trigonal Sn2S2SeTe (No. 156) by r²SCAN+D3(BJ) → DOS near E_F (about ±0.2 eV) 0.186 states/eV per atom
PtZn2Cu4 (I4/mmm) by r²SCAN+SOC → DOS near E_F (about ±0.2 eV) 0.190 states/eV per atom
tetragonal Ta2W2Co (No. 139) by r²SCAN+rVV10 (remark: not the ground state) → DOS near E_F (about ±0.2 eV) 0.476 states/eV per atom, spin polarization near the Fermi level 42.81 %, max. atomic spin moment m_s 1.688 μ_B
Zr2TaIr (P42/mmc) by r²SCAN+rVV10+SOC → DOS near E_F (about ±0.2 eV) 0.869 states/eV per atom
orthorhombic Ga3SbNAs3 (No. 25) by HISS → DOS near E_F (about ±0.2 eV) 0.270 states/eV per atom
orthorhombic Ti4Ru3Cu (No. 47) by optB88-vdW → DOS near E_F (about ±0.2 eV) 0.613 states/eV per atom
tetragonal WRu2Cu (No. 123) by DFT (PBEsol) → DOS near E_F (about ±0.2 eV) 1.187 states/eV per atom, avg. Fermi velocity v_F 3.768 10⁵ m/s, G_H 99.11 GPa, E_VRH 264.5 GPa, elastic constant C11 400.9 GPa, elastic constant C12 188.3 GPa
TaRu2Si (P4/mmm) by SCAN+rVV10 → DOS near E_F (about ±0.2 eV) 0.586 states/eV per atom, avg. Fermi velocity v_F 4.914 10⁵ m/s
YScCu (I4mm) by hybrid DFT (HSE06) → DOS near E_F (about ±0.2 eV) 0.621 states/eV per atom, avg. Fermi velocity v_F 3.400 10⁵ m/s, G_H 36.49 GPa, E_VRH 91.66 GPa, elastic constant C11 112.5 GPa, elastic constant C12 32.26 GPa
Ca2RuNiGe2 (P-4m2) by hybrid DFT (HSE06) → DOS near E_F (about ±0.2 eV) 0.415 states/eV per atom, G_H 44.39 GPa, E_VRH 109.2 GPa, elastic constant C11 157.3 GPa, elastic constant C12 47.80 GPa, elastic constant C13 46.90 GPa
tetragonal Zn5SnSi (No. 123) by HISS → DOS near E_F (about ±0.2 eV) 0.242 states/eV per atom
rhombohedral InScO2 (No. 166) by SG4 → DOS near E_F (about ±0.2 eV) 0.250 states/eV per atom, avg. Fermi velocity v_F 3.934 10⁵ m/s